Computed values

| formula | case | functional | remark | initial-state Ga 1s core-level binding energy shift relative to the Ga average in the defect-free film [eV] | initial-state contribution to the Ga 1s binding energy shift, referenced to the same atom with no defect present [eV] |
|---|---|---|---|---|---|
| amorphous InGaZnO4 of low density (5.53 g/cm³) | Ga atom (bonded to 4 O; 3.97 Å from the defect) at an O vacancy holding one H (charge +1; as H on metal; the missing O was bonded to 3 In and 1 Ga; nearest metals Ga at 1.9 Å, In at 2.5 Å, In at 2.5 Å, In at 2.6 Å and Ga at 3.3 Å) | r2SCAN | not checked against measurements; a learned potential made the glass; without the cell's charged background, about 0.2 eV higher per unit of positive charge; with the core hole its sign may differ | 0.07 | -0.03 |
| amorphous Ga2O3 (a-Ga2O3) | Ga atom (neighbours O at 1.83, 1.86, 1.88 and 1.95 Å; nearest metal Ga at 3.00 Å; 1.92 Å from the defect) at an O vacancy (charge +2; the missing O was bonded to 4 Ga; nearest metals Ga at 1.9 Å, Ga at 2.1 Å, Ga at 2.4 Å, Ga at 2.6 Å and Ga at 3.1 Å) | r2SCAN | not checked against measurements; a learned potential made the glass; without the cell's charged background, about 0.2 eV higher per unit of positive charge; with the core hole its sign may differ | 0.49 | 0.43 |
| amorphous multicomponent oxide with In, Ga and Zn cations in a mole ratio of 1:3:2 | Ga atom (bonded to 5 O; 3.86 Å from the defect) at an O vacancy (charge +2; the missing O was bonded to 1 In, 1 Ga and 1 Zn; nearest metals Zn at 2.4 Å, In at 2.5 Å, Ga at 2.8 Å, Zn at 3.1 Å and Zn at 3.3 Å) | r2SCAN | not checked against measurements; a learned potential made the glass; without the cell's charged background, about 0.2 eV higher per unit of positive charge; with the core hole its sign may differ | 0.14 | 0.17 |